DFT results

According to HISS, Au incorporated on the Hf sublattice (AuHf) in monoclinic hafnium(IV) oxide [P21/c, no. 14] (net spin 1 μB at charge -4 and 0 μB at charge -5) (remark: it has rearranged away from the named sites; one charge is never the lowest (negative U); an unsure charge correction; such values missed their lab check) has a structural relaxation energy of the q = -4 state from the atomic positions of the q = -5 state of 1.27 eV, a S (q = -4, from the q = -5 geometry) of 59, an effective vibrational energy ħΩ of the charge -4 state along the -4/-5 configuration coordinate of 18 meV, a structural relaxation energy of the q = -5 state from the atomic positions of the q = -4 state of 1.52 eV, a S (q = -5, from the q = -4 geometry) of 63 and an effective vibrational energy ħΩ of the charge -5 state along the -4/-5 configuration coordinate of 21 meV.
At the DD-r2SCAN level, a complex of P incorporated on the Si sublattice and a vacant O site (PSi–VO) in alpha-quartz silicon(IV) oxide [P3221, no. 154] (net spin 0 μB at charge +1 and 1 μB at charge 0, in a metastable form at charge 0) (remark: such values missed their lab check) shows a structural relaxation energy of the q = +1 state from the atomic positions of the q = 0 state of 2.39 eV and a structural relaxation energy of the q = 0 state from the atomic positions of the q = +1 state of 2.54 eV.